At the SOGGA level, the (10-10) surface of Ti6AuAs2 (space group P-62m) (18.2 Å film) shows a density of states within about 0.2 eV of the Fermi level of 1.096 states/eV per atom.
At the DFT (r2SCAN) level, a chlorine-for-carbon substitution (ClC) (site 2 of 5) in SiC (space group P3m1) (1 in 20) (remark: doubtful: the cell, or its vacuum, may be too small for this result) shows a substitution energy of 4.80 eV.
According to DFT-PBEsol, Zr substituting for Ti in TiWAl6 (space group C2/m) (1 in 6) has a substitution energy of -0.07 eV.
At the SevenNet-l3i5 (machine-learned potential) level, a neutral selenium vacancy (VSe) (2-fold site) in Al₅As₃Se₃ (space group Pm) (33-atom cell, from the pure elements) shows a defect formation energy of 2.65 eV.
At the hybrid DFT (HSE06) level, a tin-for-indium substitution (SnIn) in Cd₂In₃AlO₈ (space group R-3m) (1 in 6) shows a calculated widest gap near the Fermi level of 2.196 eV and a calculated gap between filled and empty levels of 0.000 eV.
At the DFT-PBEsol level, a Pd₂Sn₄Sb(10-11) slab (space group R-3m) (7.7 Å film) shows a surface energy of 0.58 J/m².
According to vdW-DF3-opt1, a neutral S vacancy in In2S (space group R-3m) (24-atom cell) has a density of states within about 0.4 eV of the Fermi level of 0.365 states/eV per atom.
According to r2SCAN+rVV10, a bismuth-for-manganese substitution (BiMn) in L10 MnPd (1 in 16) (remark: doubtful: it includes the strain energy of another functional's geometry) has a substitution energy of 0.94 eV.
According to DFT (r2SCAN), L21 MnPd₂In has a lattice constant a of 6.376 Å. Experimentally, MnPd2In (Fm-3m) has a = 6.373 Å (L2_1).
According to DFT (r2SCAN), Ti₅NbRu₆ (space group Immm) has a density of states within about 0.4 eV of the Fermi level of 0.404 states/eV per atom.
At the hybrid DFT (HSE06) level, a BaAu₃Ge(100) slab (space group I4mm) (11.9 Å film) shows a calculated band gap of 0.00 eV.
At the DFT (r2SCAN) level, a neutral silicon vacancy (VSi) (next to 1 Ge, 4 Si, 1 Ta and 4 W) in TaWGeSi₃ (space group P4mm) (24-atom cell, from the pure elements) shows a defect formation energy of 2.99 eV.